{"formula": "Ru12Sc2P7", "sg": "#174", "xc": "r2SCAN", "rms Fermi velocity [×10⁶ m/s]": 0.21, "ω_log [meV]": 23, "λ-weighted rms phonon frequency √⟨ω²⟩ [meV]": 28, "Eliashberg function moment 2∫ω α²F(ω) dω [meV²]": 370, "phonon energy at which the cumulative electron-phonon coupling λ(ω) reaches half its total [meV]": 21, "high-energy cut-off of the phonon spectrum [meV]": 59}
{"formula": "B1 ZrC", "xc": "r2SCAN", "rms Fermi velocity [×10⁶ m/s]": 0.63, "Fermi-level density of states g(EF) summed over spin [per eV per atom]": 0.13, "electron–phonon coupling constant λ": 0.19, "electron–phonon transport coupling constant λtr": 0.22, "phonon energy at which the cumulative transport electron-phonon coupling reaches half its total [meV]": 54}
{"formula": "ThPd2Ge2", "sg": "I4/mmm", "xc": "PBEsol + spin-orbit coupling", "rms Fermi velocity [×10⁶ m/s]": 0.62, "ω_log [meV]": 9.8, "λ-weighted rms phonon frequency √⟨ω²⟩ [meV]": 13, "Eliashberg function moment 2∫ω α²F(ω) dω [meV²]": 83, "phonon energy at which the cumulative electron-phonon coupling λ(ω) reaches half its total [meV]": 9.0, "high-energy cut-off of the phonon spectrum [meV]": 33}
{"formula": "Al3Zn", "sg": "#166", "xc": "r2SCAN", "rms Fermi velocity [×10⁶ m/s]": 1.43, "ω_log [meV]": 22, "λ-weighted rms phonon frequency √⟨ω²⟩ [meV]": 27, "Eliashberg function moment 2∫ω α²F(ω) dω [meV²]": 320, "phonon energy at which the cumulative electron-phonon coupling λ(ω) reaches half its total [meV]": 26, "high-energy cut-off of the phonon spectrum [meV]": 42}
{"formula": "Ru4Ta3Mg", "sg": "#139", "xc": "PBEsol + spin-orbit coupling", "rms Fermi velocity [×10⁶ m/s]": 0.36, "ω_log [meV]": 18, "λ-weighted rms phonon frequency √⟨ω²⟩ [meV]": 19, "Eliashberg function moment 2∫ω α²F(ω) dω [meV²]": 150, "phonon energy at which the cumulative electron-phonon coupling λ(ω) reaches half its total [meV]": 19, "high-energy cut-off of the phonon spectrum [meV]": 42}
{"formula": "tetragonal Ta5Si3", "xc": "r2SCAN", "rms Fermi velocity [×10⁶ m/s]": 0.30, "ω_log [meV]": 17, "λ-weighted rms phonon frequency √⟨ω²⟩ [meV]": 21, "Eliashberg function moment 2∫ω α²F(ω) dω [meV²]": 200, "phonon energy at which the cumulative electron-phonon coupling λ(ω) reaches half its total [meV]": 16, "high-energy cut-off of the phonon spectrum [meV]": 51}
{"formula": "NbZrB4", "sg": "#191", "xc": "r2SCAN", "rms Fermi velocity [×10⁶ m/s]": 0.90, "ω_log [meV]": 40, "λ-weighted rms phonon frequency √⟨ω²⟩ [meV]": 53, "Eliashberg function moment 2∫ω α²F(ω) dω [meV²]": 1000, "phonon energy at which the cumulative electron-phonon coupling λ(ω) reaches half its total [meV]": 29, "high-energy cut-off of the phonon spectrum [meV]": 97}
{"formula": "1T-NiTe2", "sg": "P-3m1", "xc": "PBEsol + spin-orbit coupling", "rms Fermi velocity [×10⁶ m/s]": 0.65, "ω_log [meV]": 12, "λ-weighted rms phonon frequency √⟨ω²⟩ [meV]": 14, "Eliashberg function moment 2∫ω α²F(ω) dω [meV²]": 80, "phonon energy at which the cumulative electron-phonon coupling λ(ω) reaches half its total [meV]": 12, "high-energy cut-off of the phonon spectrum [meV]": 28}
{"formula": "SrAu3In3", "sg": "Pmmn", "xc": "PBEsol + spin-orbit coupling", "rms Fermi velocity [×10⁶ m/s]": 0.68, "ω_log [meV]": 7.5, "λ-weighted rms phonon frequency √⟨ω²⟩ [meV]": 9.9, "Eliashberg function moment 2∫ω α²F(ω) dω [meV²]": 40, "phonon energy at which the cumulative electron-phonon coupling λ(ω) reaches half its total [meV]": 6.7, "high-energy cut-off of the phonon spectrum [meV]": 20}
{"formula": "NiZr2As", "sg": "#11", "xc": "r2SCAN", "rms Fermi velocity [×10⁶ m/s]": 0.32, "ω_log [meV]": 18, "λ-weighted rms phonon frequency √⟨ω²⟩ [meV]": 19, "Eliashberg function moment 2∫ω α²F(ω) dω [meV²]": 130, "phonon energy at which the cumulative electron-phonon coupling λ(ω) reaches half its total [meV]": 18, "high-energy cut-off of the phonon spectrum [meV]": 32}
{"formula": "Zn2AuAg", "sg": "#225", "xc": "PBEsol + spin-orbit coupling", "rms Fermi velocity [×10⁶ m/s]": 1.39, "ω_log [meV]": 7.5, "λ-weighted rms phonon frequency √⟨ω²⟩ [meV]": 11, "Eliashberg function moment 2∫ω α²F(ω) dω [meV²]": 54, "phonon energy at which the cumulative electron-phonon coupling λ(ω) reaches half its total [meV]": 7.3, "high-energy cut-off of the phonon spectrum [meV]": 23}
{"formula": "Heusler ScPd2In", "sg": "Fm-3m", "xc": "r2SCAN", "rms Fermi velocity [×10⁶ m/s]": 0.70, "ω_log [meV]": 9.3, "λ-weighted rms phonon frequency √⟨ω²⟩ [meV]": 12, "Eliashberg function moment 2∫ω α²F(ω) dω [meV²]": 68, "phonon energy at which the cumulative electron-phonon coupling λ(ω) reaches half its total [meV]": 9.6, "high-energy cut-off of the phonon spectrum [meV]": 29}